First-principles data

Formula & Space group & Case & Theory & Remark & Calculated lowest direct band-gap energy E$_{dir}$ [eV] \\
\hline
InAl2BAs4 & R3m & (11-20) surface, 5.9 Å film & HSE12 & - & 0.712 \\
monoclinic Rb$_{5}$H$_{3}$Cl$_{2}$ (010) surface & C2/m, No. 12 & t$_{film}$ = 4.3 Å & HSE12s & doubtful: the cells may differ in a second way, such as a distortion that only some of them made, so their differences needn't come from the stated change & 3.715 \\